First-principles data

Within transition-state theory on optB88-vdW//r2SCAN+rVV10, the reaction [C4H10O3P]* + Mo(CO)6 → [C4H10O3P]Mo(CO)5* + CO at a full inhibitor layer of butylphosphonic acid (bound by BuPO3H2 → PC4H10O3* + ½ H2; 5.6 per nm²) on bare (100) face of TiN (1.78 nm² supercell, gas pressure 10 Pa) (remark: not checked against measurements; from a constrained structure, not a true saddle; the final products' energy is unknown; with estimated vibrations) is found to have a log₁₀ of the net reaction rate per surface site (s⁻¹) at 150 °C, side reactions ignored of -86.9, a log₁₀ of the net reaction rate per surface site (s⁻¹) at 250 °C, side reactions ignored of -70.7 and a log₁₀ of the net reaction rate per surface site (s⁻¹) at 350 °C, side reactions ignored of -59.6.